Simulation summary

| Compound | Space group | Theory | Remark | Static dielectric constant |
|---|---|---|---|---|
| Na₂LiRhH₆ | Fm3̄m | PBEsol | - | 11 |
| ZnScAlSnN₄ | Pm | PBEsol | doubtful | 12 |
| ordered Ge₀.₇₅Si₀.₂₅O₂ | P2/m | r2SCAN | - | 12 |
| Zn₂HfGeO₆ | R3 | PBEsol | - | 18 |